Simulation summary

Formula	Symmetry	Theory	Remark	Formation energy [eV/atom]
rhombohedral Sc$_{5}$InYN$_{7}$	R3m	r2SCAN+D3(BJ)	doubtful: it includes the strain energy of another functional's geometry	-1.88
ScCu5	P6/mmm	SevenNet-0 (machine-learned potential)	-	-0.14
monoclinic Hf$_{2}$ZrTiSe$_{8}$	C2/m	HSE	doubtful: it includes the strain energy of another functional's geometry	-1.46
hexagonal ZrWS$_{4}$	P$\bar{6}$m2	rVV10	-	-1.12